Formula; System; Method; Remark; Result
a-In–Ga–Zn–O with cation ratio In:Ga:Zn = 5:1:6; "O atom (bonded to 2 In and 1 Ga; 1.63 Å from the defect) at an O vacancy holding two H (charge +2; as one H on metal and a hydroxyl; the missing O was bonded to 3 In; nearest metals In at 2.0 Å, In at 2.3 Å, In at 2.6 Å, In at 2.9 Å and In at 3.3 Å)"; LAK on r2SCAN geometries; "such values missed their lab check; a learned potential made the glass"; ¹⁷O C_Q 3.46 MHz
pristine TiN(100); "reaction Ta(NMe2)5 → C10H29N5Ta* + H* (by C-H scission, with the H going to the surface's N; Ta(NMe2)5 = pentakis(dimethylamido)tantalum), 1.16 nm² periodic slab model"; r2SCAN+rVV10; "this method missed its lab check on barriers; crowded by its periodic images"; "activation energy from the adsorbed state 1.06 eV; energy of the transition state with respect to the separated reactants -0.93 eV"